First-principles data

With r²SCAN+rVV10, we obtain for orthorhombic AgHg2GaS4(120) surface (Pmn21, no. 31) a surface energy of 0.33 J/m². With r²SCAN+rVV10, we obtain for tetragonal Ta5Ge3(112) surface (I4/mcm, no. 140) a surface energy of 2.27 J/m².